{"formula": "W on Si's site near the interface of pseudomorphic Si0.75Ge0.25 on Si(001)", "case": "2.0 Å into the Si from interface 1, at a site bonded to 4 Si", "xc": "HSE06 hybrid DFT", "remark": "one site in one model; this method missed its lab check", "isotropic W-183 hyperfine coupling constant of the atom with the largest spin density, charge state -1 [MHz]": -29.1}
{"formula": "W_Hf near the a-HfO₂/monolayer WSe₂ interface", "case": "z = 1.8 Å into a-HfO₂ (z = 0 at interface 1), bonding neighbors: 5 O", "xc": "HSE06+D3(BJ)", "remark": "one site in one model; this method missed its lab check", "isotropic W-183 hyperfine coupling constant of the atom with the largest spin density, charge state -1 [MHz]": 100.5}
{"formula": "substitutional W on the Ga site plus added H near the a-SiO₂/a-InGaZnO₄ heterointerface (interface model 2)", "case": "1.8 Å deep in a-InGaZnO₄, measured from interface 1", "xc": "HSE06 hybrid DFT", "remark": "one site in one model; the passivant doesn't stay bonded at the defect; this method missed its lab check", "isotropic W-183 hyperfine coupling constant of the atom with the largest spin density, charge state +1 [MHz]": -89.0}